| Compound | Symmetry | Theory | Result | observed |
|---|---|---|---|---|
| Ba6Ge2O | P21/c | DFT-r2SCAN | electron mass (at 23° from [101]) 0.53 m_e; electron mass (along b) 0.71 m_e; electron mass (at 13° from [10−1]) 1.2 m_e | - |
| BaNi6P2 | P4/mmm | DFT-r2SCAN | energy of formation -0.46 eV per atom | - |
| C14H17F2NO4 | P-1 | r2SCAN+rVV10 | mean Bader charge (C) 0.47 e; mean Bader charge (H) 0.05 e; mean Bader charge (O) -1.19 e; mean Bader charge (N) -1.30 e; mean Bader charge (F) -0.68 e | - |
| Y₂NiRhGa₄ | Amm2 | DFT-r2SCAN | width of hyperbolic range 0.00 eV; mean interband ε2 from 800 to 2500 nm 29 | - |
| Sr₂NiPdIn₄ | Amm2 | DFT-r2SCAN | wavelength (dip in reflectance) 620 nm; reflectance (dip in reflectance) 49 % | - |
| InSbSe | Cm | r2SCAN+rVV10 | mean Bader basin volume (In) 23.6 Å³; mean Bader basin volume (Sb) 41.3 Å³; mean Bader basin volume (Se) 35.2 Å³ | - |
| Ca₈ZnAl₂ | C2/m | DFT-r2SCAN | shear modulus 16.9 GPa; Young's modulus 41.6 GPa; Poisson ratio 0.23; density 2.07 g/cm³; hydrostatic bulk modulus 25.3 GPa; universal anisotropy index 0.92 | - |
| C₈H₁₀Br₃NO₈Pb | P1̄ | r2SCAN+rVV10 | field gradient Vzz (N) -8.70 ×10²¹ V/m²; field gradient's asymmetry (N) 0.30; quadrupole coupling size (N) 4.30 MHz; highest NQR line (N) 3.54 MHz; field gradient Vzz (Pb) -22.2 ×10²¹ V/m²; field gradient's asymmetry (Pb) 0.33 | - |
| ZnSnGe₂O₆ | C2/c | DFT-r2SCAN | electrons per atom (filled shells, Ge 4s) 0.5; band centre from the valence band top (filled shells, Ge 4s) -8.95 eV; electrons per atom (filled shells, Ge 4p) 1.0; band centre from the valence band top (filled shells, Ge 4p) -5.55 eV; electrons per atom (filled shells, O 2p) 5.1; band centre from the valence band top (filled shells, O 2p) -3.89 eV | - |
| potassium lutetium sulfide | R3̄m | DFT-r2SCAN | mean electron mass 0.54 electron masses | - |
| AgAuBr₂ | C2/m | r2SCAN+rVV10 | mean electron mass 0.48 electron masses | - |
| WPdPt₂ | P4/mmm | DFT-r2SCAN | unscreened plasma energy of free electrons 7.01 eV; least unscreened plasma energy over polarisations 5.30 eV; plasmonic quality −ε1/ε2 at 633 nm 0.15; sunlight absorbed by an opaque piece 30 %; daylight through a 10 nm film 14 %; width of hyperbolic range 0.00 eV | - |
| ZrAu4Al2 | Pnma | DFT-r2SCAN | mean Bader basin volume (Zr) 14.6 Å³; mean Bader basin volume (Au) 24.4 Å³; mean Bader basin volume (Al) 6.4 Å³ | - |
| MnCu3Zn4 | Pmma | DFT-r2SCAN | largest spin moment within a sphere 3.71 μB; best other order less best altermagnet -111 meV per magnetic atom | - |
| Li2BPDC | P2₁/c | r2SCAN+rVV10 | nearest neighbours (H–C) 1.08 Å; nearest neighbours (C–O) 1.26 Å; nearest neighbours (C–C) 1.38 Å; nearest neighbours (Li–O) 1.90 Å | - |
| Ca₆CuAg₅ | Cmmm | DFT-r2SCAN | interband ε2 (3 eV) 4.5; interband ε2 (5 eV) 2.7 | - |
| CuFeBr₄ | I4̄ | r2SCAN+U+rVV10 | energy of formation -0.56 eV per atom | - |
| NbMnP2 | Pnma | DFT-HSE06 | calculated band gap 0.00 eV | - |
| YMgGa | P6₃/mmc | DFT-r2SCAN | interband ε2 (3 eV) 21; interband ε2 (5 eV) 6.8 | - |
| LiTlCoF₆ | P4₂nm | r2SCAN+U | electrons per atom (filled shells, F 2p) 5.7; band centre from the valence band top (filled shells, F 2p) -3.64 eV | - |
| K₂Sn(NH₂)₆ | R3̄ | DFT-r2SCAN | shear modulus 6.0 GPa; Young's modulus 15.6 GPa; Poisson ratio 0.31; density 2.11 g/cm³; hydrostatic bulk modulus 12.3 GPa; universal anisotropy index 5.6 | K2Sn(NH2)6 (R-3m): density = 2.15 g/cm³ (powder) |
| NaCrF₆ | Pnma | r2SCAN+U shifted to the HSE06 gap | refractive index at long wavelengths 1.68; electronic permittivity 2.81; refractive index at 589 nm 1.73; birefringence at long wavelengths 0.094; birefringence at 589 nm 0.110; Abbe number 16 | - |
| BaCaAuSi₃ | Fmmm | DFT-r2SCAN | electrons per atom (filled shells, Ba 5p) 6.0; band centre from the Fermi level (filled shells, Ba 5p) -13.31 eV; electrons per atom (filled shells, Au 5d) 9.6; band centre from the Fermi level (filled shells, Au 5d) -5.33 eV; electrons per atom (filled shells, Si 3p) 3.4; band centre from the Fermi level (filled shells, Si 3p) -2.96 eV | - |
| ScMgRh₂Ga₂ | P3̄m1 | DFT-r2SCAN | width of hyperbolic range 0.00 eV; mean interband ε2 from 800 to 2500 nm 31 | - |